r2SCAN ΔSCF on r2SCAN+rVV10 geometries gives a surface Hf atom (bonded to 3 F and 4 O, and to O of the adsorbate; 2.7 Å below the adsorbate-free surface's top heavy atom) beside adsorbed atomic O on fluorinated monoclinic HfO$_2$($\bar{1}$11) surface (18.3 F/nm²) (adsorbed at a surface density of 0.76 × 10¹⁴ per cm²) (remark: its lab check passed, but had no case like this; the surface is metastable, as it has a lower form; its calibration, in a metal, may not carry over; a bond of the surface opens; less sure for a transition metal in a compound) a Hf 4f7/2 core-level binding energy (CLBE, from the surface's pre-adsorption vacuum level, aligned to one measured peak) of 24.62 eV.